polar Pca2_1 Hf0.5Zr0.5O2(001) slab between the Ti faces of two TiN(111) electrodes shorted together, 8 cation planes thick, ordered alloy, at +2% biaxial strain, rock-salt TiN strained to fit the film, abrupt single-domain model, polarization counted from cubic fluorite | r2SCAN+rVV10 (remark: not checked against measurements) | out-of-plane strain at the film center relative to bulk with the same in-plane lattice parameters 0.2 % | mean out-of-plane polar cation–anion displacement δz in the bulk crystal 0.27 Å
a shorted capacitor of tetragonal (P4mm) BaTiO3 (001) between TiN(001) electrodes, 17 cation planes thick, ending in TiO2, rock-salt TiN strained to fit the film, abrupt single-domain model | r2SCAN+rVV10 (remark: not checked against measurements; the electrode is strained by up to 6.1%) | out-of-plane strain at the film center relative to bulk with the same in-plane lattice parameters -0.6 %
slab of hexagonal wurtzite GaN(0001) in contact on both sides with the Ti-terminated surface of short-circuited TiB2(0001) electrodes, 8 cation layers thick, AlB2-type TiB2 strained to match the film, abrupt interfaces, single domain | r2SCAN+rVV10 (remark: not checked against measurements; the electrode is strained by up to 5.2%) | out-of-plane strain at the film center relative to bulk with the same in-plane lattice parameters 0.0 %
metal-ferroelectric-metal stack of (001)-oriented P4mm BaTiO3 and Cr(001) electrodes at zero bias, 17 cation planes thick, ending in BaO, bcc Cr strained to fit the film, abrupt single-domain model, polarity named as it started | r2SCAN+rVV10 (remark: not checked against measurements; the film lost most of its polarization as it relaxed) | out-of-plane strain at the film center relative to bulk with the same in-plane lattice parameters -0.8 %
hexagonal wurtzite ZnO(0001) slab between the Si-terminated (111) surfaces of two NiSi2 electrodes shorted together, 8 cation layers thick, fluorite-structure NiSi2 strained to match the film, single domain with abrupt interfaces | r2SCAN+rVV10 (remark: not checked against measurements) | out-of-plane strain at the film center relative to bulk with the same in-plane lattice parameters 0.2 % | mean out-of-plane polar cation–anion displacement δz in the bulk crystal 0.63 Å
tetragonal PbTiO3(001) film (space group P4mm) between two short-circuited SrO-terminated SrRuO3(001) electrodes, 17 cation planes thick, ending in TiO2, cubic perovskite SrRuO3 strained to fit the film, abrupt single-domain model, with Hf in place of all the outermost cations at its top interface, polarized away from the top interface | r2SCAN+rVV10 (remark: not checked against measurements) | out-of-plane strain at the film center relative to bulk with the same in-plane lattice parameters -2.8 % | mean out-of-plane polar cation–anion displacement δz in the bulk crystal 0.41 Å
tetragonal BaTiO3(001) film (space group P4mm) between two short-circuited SrO-terminated SrVO3(001) electrodes, 17 cation layers, TiO2-terminated, cubic perovskite SrVO3 strained to match the film, abrupt interfaces, single domain | r2SCAN+rVV10 (remark: not checked against measurements) | out-of-plane strain at the film center relative to bulk with the same in-plane lattice parameters -0.8 % | mean out-of-plane polar cation–anion displacement δz in the bulk crystal 0.14 Å
hexagonal wurtzite Al0.67Sc0.33N(0001) slab between the Ta-terminated (111) surfaces of two TaC electrodes shorted together, idealized single-domain stack with sharp interfaces, film of 8 cation planes with minority cations ordered in zigzag chains, its in-plane lattice imposed on TaC (NaCl prototype) | r2SCAN+rVV10 (remark: not checked against measurements) | out-of-plane strain at the film center relative to bulk with the same in-plane lattice parameters -0.9 % | mean out-of-plane polar cation–anion displacement δz in the bulk crystal 0.50 Å
slab of hexagonal wurtzite GaN(0001) in contact on both sides with the W-terminated surface of short-circuited WN(0001) electrodes, 8 cation planes thick, NiAs-type WN strained to fit the film, single domain | r2SCAN+rVV10 (remark: not checked against measurements; an interface reacted) | out-of-plane strain at the film center relative to bulk with the same in-plane lattice parameters 0.0 %
ZrO2(001) thin-film capacitor (polar Pca21 phase, NiO2-terminated LaNiO3(001) electrodes, short-circuited), 8 cation planes thick, cubic perovskite LaNiO3 strained to fit the film, abrupt single-domain model, polarization counted from cubic fluorite | r2SCAN+rVV10 (remark: not checked against measurements; the electrode is strained by up to 5.7%; an electrode reconstructed) | out-of-plane strain at the film center relative to bulk with the same in-plane lattice parameters -0.1 %
tetragonal PbZr0.5Ti0.5O3(001) film (space group P4mm) between two short-circuited SrO-terminated SrIrO3(001) electrodes, 17 cation planes thick, ending in (Zr,Ti)O2, ordered alloy, cubic perovskite SrIrO3 strained to fit the film, abrupt single-domain model | r2SCAN+rVV10 (remark: not checked against measurements) | out-of-plane strain at the film center relative to bulk with the same in-plane lattice parameters -1.4 % | mean out-of-plane polar cation–anion displacement δz in the bulk crystal 0.42 Å
hexagonal wurtzite Al0.67Sc0.33N(0001) slab between the Ta-terminated (111) surfaces of two TaN electrodes shorted together, idealized single-domain stack with sharp interfaces, film of 8 cation planes with minority cations ordered in zigzag chains, its in-plane lattice imposed on TaN (NaCl prototype) | r2SCAN+rVV10 (remark: not checked against measurements; the electrode is strained by up to 5.4%) | out-of-plane strain at the film center relative to bulk with the same in-plane lattice parameters -0.6 %
tetragonal BaTiO3(001) film (space group P4mm) between two short-circuited SrO-terminated SrRuO3(001) electrodes, 17 cation planes thick, ending in TiO2, cubic perovskite SrRuO3 strained to fit the film, abrupt single-domain model, with Zr in place of all the outermost cations at its top interface, polarized away from the top interface | r2SCAN+rVV10 (remark: not checked against measurements) | out-of-plane strain at the film center relative to bulk with the same in-plane lattice parameters -0.7 % | mean out-of-plane polar cation–anion displacement δz in the bulk crystal 0.14 Å
tetragonal KNbO3(001) film (space group P4mm) between two short-circuited NiO2-terminated LaNiO3(001) electrodes, 17 cation layers, KO-terminated, cubic perovskite LaNiO3 strained to match the film, abrupt interfaces, single domain | r2SCAN+rVV10 (remark: not checked against measurements) | out-of-plane strain at the film center relative to bulk with the same in-plane lattice parameters -0.7 % | mean out-of-plane polar cation–anion displacement δz in the bulk crystal 0.14 Å